First-principles data

Compound  Symmetry  Case  Theory  Remark  Result
Al5P3As2  I-4m2  -  PBEsol+D3(BJ)  doubtful: it includes the strain energy of another functional's geometry  heat of formation -0.45 eV/atom
tetragonal TiRh₂Ge₂  I4/mmm  biaxial ε_∥ = +1%, (001) plane  DFT-PBEsol  -  lowest Γ-point phonon frequency excluding acoustic modes (imaginary reported as negative) 75.63 cm-1